optB88-vdW//r2SCAN+rVV10 predicts that the reaction Ru(cymene)(chd) → C16H21Ru* + H* (by C-H scission; Ru(cymene)(chd) = (1,3-cyclohexadiene)(p-cymene)ruthenium) at a full inhibitor layer of acetylacetone (enol) (bound by Hacac → C5H7O2* + ½ H2; 2.5 per nm²), less one molecule per cell, on clean (0001) surface of ruthenium (slab cell with a surface area of 1.57 nm²) (remark: not checked against measurements; a spectator ligand has slipped on or left its metal; other bonds change too) has a reaction energy from the separated reactants to the adsorbed products of -0.68 eV. optB88-vdW//rev-vdW-DF2 predicts that the reaction CH$_{3}$C(CH$_{2}$)CH$_{3}$* + O* → CH$_{3}$C(CH$_{2}$)CH$_{2}$* + OH* on the Mo(321) surface (remark: not checked against measurements) has a reaction energy with each species adsorbed separately of -0.08 eV. rev-vdW-DF2//r2SCAN+rVV10 gives the reaction [CH3O3S]* + Hf(NMe2)4 → NMe2* + [CH3O3S]Hf(NMe2)3* (Hf(NMe2)4 = tetrakis(dimethylamido)hafnium) at a full inhibitor layer of methanesulfonic acid (bound by MeSO3H + OH* → CH3SO3* + H2O; 4.2 per nm²) on amorphous HfO2 with 6.7 OH per nm² (1.19 nm² cell) (remark: not checked against measurements; in the adsorbed product the ligand only bridges to the surface; one patch of a glass that a learned potential made) a reaction energy from the separated reactants to the adsorbed products of 0.99 eV. rev-vdW-DF2//r2SCAN+rVV10 predicts that the reaction [C2H5O]* + MoCl5 → Cl* + [C2H5O]MoCl4* at a full inhibitor layer of ethanol (bound by EtOH → C2H5O* + ½ H2; 6.7 per nm²), less one molecule per cell, on bare W(110) (1.48 nm² cell) (remark: not checked against measurements; the reference layer relaxed to a lower form) has a reaction energy from the separated reactants to the adsorbed products of -2.99 eV. RPBE//rev-vdW-DF2 predicts that CH$_{3}$NH* → CH$_{3}$* + NH* on Ni/Si-terminated NiSi(111) (remark: not checked against measurements) has a reaction energy with each species adsorbed separately of -0.77 eV. r2SCAN+rVV10//rev-vdW-DF2 gives the conversion of adsorbed Al(CH$_{3}$)$_{3}$Cl and adsorbed NiCl into adsorbed Al(CH$_{3}$)$_{2}$Cl and adsorbed Ni(CH$_{3}$)Cl on Al/Ni-terminated NiAl(110) (remark: this method puts whole depositions too far uphill) a reaction energy with each species adsorbed separately of -1.04 eV. ωB97M-V//r2SCAN+rVV10 with a CCSD(T) cluster correction gives the reaction O-SiH2(NHtBu)* + NH3 → O-SiH2(NH2)* + tBuNH2 (co-reactant's ligand exchange; following O-H* + SiH2(NHtBu)2 → O-SiH2(NHtBu)* + tBuNH2; the grafted Si is bonded to one O of the surface) on hydroxylated α-cristobalite SiO$_{2}$(101) with 4.9 single silanols per nm² (lateral cell area of 1.63 nm²) (remark: not checked against measurements; the by-product is still bonded) an energy change from separated reactants to products still adsorbed on the surface of 0.08 eV and an energy of desorption of the gaseous product of 0.36 eV. r2SCAN+rVV10//rev-vdW-DF2 predicts that acac loss from adsorbed AlH$_{2}$(acac), giving AlH$_{2}$* + acac*, on Rh(111) (acac: acetylacetonate) (remark: this method puts whole depositions too far uphill; a bond is so stretched that an adsorbate may be little more than its pieces; the slab's lower magnetic state isn't used) has a reaction energy with each species adsorbed separately of 0.75 eV.